Calculations on Pd₂Zn₃ (P3̄m1) ((0001) biaxial strain, ε = +2%) with SevenNet-0 (machine-learned potential) yield an E(ε) − E(0) of 6.375 meV/atom and a mean biaxial stress (tension positive) of 3.079 GPa.
With Stillinger-Weber (force field), we obtain for CdHg₄Se₃STe (C222₁) ((010) biaxial strain, ε = +2%) an E(ε) − E(0) of 4.320 meV/atom and a mean biaxial stress (tension positive) of 1.212 GPa.
With HSE06, we obtain for φ-AgIn₂ (under uniaxial strain of -1.5% in the [001] direction) (remark: doubtful: the k-mesh, or the interpolation on it, may be too coarse) an E(ε) − E(0) of 0.667 meV/atom and a uniaxial stress (tension positive) of -1.098 GPa.
Calculations on VPd₂ (Immm) ((010) biaxial strain, ε = -1%) with PET-MAD-S 1.6 (machine-learned potential) yield an E(ε) − E(0) of 1.666 meV/atom and a mean biaxial stress (tension positive) of -1.920 GPa.
Calculations on Sc₄C₃ (I4̄3d) ((110) biaxial strain, ε = -1.6%) with r2SCAN-L yield an E(ε) − E(0) of 5.675 meV/atom and a mean biaxial stress (tension positive) of -3.888 GPa.
With PBEsol, we obtain for TaNbO₅ (Pm) ((001) biaxial strain, ε = +2.4%) an E(ε) − E(0) of 21.63 meV/atom and a mean biaxial stress (tension positive) of 10.64 GPa.
With r2SCAN, we obtain for Ba₆SnO₈ (Fm3̄m) ((001) biaxial strain, ε = -3%) (remark: doubtful: two programs disagree under PBEsol) an E(ε) − E(0) of 20.12 meV/atom.
With PET-OMat-S (machine-learned potential), we obtain for NbSn₂ (Fddd) ((001) biaxial strain, ε = +0.8%) an E(ε) − E(0) of 1.748 meV/atom and a mean biaxial stress (tension positive) of 1.497 GPa.
With rev-vdW-DF2, we obtain for TiPt2S2Se4 (Cm) (+3% shear strain between [100] and [010]) an E(ε) − E(0) of 2.542 meV/atom and a stress in shear of 1.316 GPa.
With PET-OMAD-S (machine-learned potential), we obtain for hexagonal Ti₃Sn ((0001) biaxial strain, ε = +2%) an E(ε) − E(0) of 9.309 meV/atom and a mean biaxial stress (tension positive) of 4.049 GPa.
With r2SCAN, we obtain for Au2InGa2 (P63/mmc) (+3% uniaxial strain along [0001]) (remark: doubtful) an E(ε) − E(0) of 6.711 meV/atom.
Calculations on K₄Li₂AlGaP₄ (I222) ((001) biaxial strain, ε = -0.75%) with PBEsol yield an E(ε) − E(0) of 0.568 meV/atom and a mean biaxial stress (tension positive) of -0.497 GPa.
Calculations on paraelectric barium monoaluminate (+2.4% [0001] uniaxial strain, lateral dimensions fixed) with PBEsol yield an E(ε) − E(0) of 5.196 meV/atom and a uniaxial stress (tension positive) of 4.921 GPa.
With r2SCAN, we obtain for GaAl₄As₄Sb (Imm2) ((001) biaxial strain, ε = -1.5%) an E(ε) − E(0) of 4.015 meV/atom and a mean biaxial stress (tension positive) of -1.796 GPa.
With PET-OMat-S (machine-learned potential), we obtain for Nb₃Mn₅Co₃Zn (P3m1) (+1.5% [0001] uniaxial strain, lateral dimensions fixed) an E(ε) − E(0) of 2.636 meV/atom and a uniaxial stress (tension positive) of 4.307 GPa.
Calculations on Mn₅FePt₂Ni₈ (P1̄) ((001) biaxial strain, ε = -2%) with r2SCAN (remark: doubtful) yield an E(ε) − E(0) of 10.55 meV/atom and a mean biaxial stress (tension positive) of -7.029 GPa.